Calculated properties

r2SCAN+U predicts that PbCuF4 in I4/mcm has a maximum local magnetic moment of 0.78 μB, a magnetization of 0.00 T and a ferromagnetic stabilization energy relative to the lowest competing magnetic order of -1 meV per magnetic atom. DFT-r2SCAN gives a (001)-oriented surface of Ga2O3 (gallium oxide) in Immm an ionization potential of 7.60 eV. r2SCAN+rVV10 gives MgGaAt5 in C2/m a density ρ of 6.14 g cm⁻³ and an energy above the convex hull of competing phases of 51 meV atom⁻¹. r2SCAN+U gives CuV2O6 (copper metavanadate) in P-1 (remark: not an altermagnet) a spin polarisation of the current along its most favourable direction of 0.00 %, a max. AM spin splitting of 0.00 eV and an average AM spin splitting of 0.000 eV. DFT-r2SCAN gives a (10-14)-oriented surface of ZrNbN2 in R-3m an electron work function of 2.44 eV. r2SCAN+rVV10 gives NiSe4 in C2/c a formation energy of -0.12 eV atom⁻¹. DFT-PBEsol gives MnNbN in P4/nmm a bulk modulus B0 of 284 GPa. r2SCAN+rVV10 predicts that BaSe2S in Cmm2 has a volume per atom of 26.8 Å^3/atom. r2SCAN+rVV10 predicts that Sc3MgPtP5 in P21/m has a volume per atom of 18.0 Å^3/atom. r2SCAN+rVV10 predicts that the (10-10) surface of Sr2HfS3 in P63/mmc has a surface formation energy of 0.77 J m⁻². rev-vdW-DF2 predicts that SbTeCl in F-43m has a density ρ of 4.81 g cm⁻³ and an energy above the convex hull of competing phases of 63 meV atom⁻¹. r2SCAN+rVV10 predicts that ScAlNb2Te6 in Imm2 has a net magnetic moment μ of 0.00 Bohr magnetons per atom.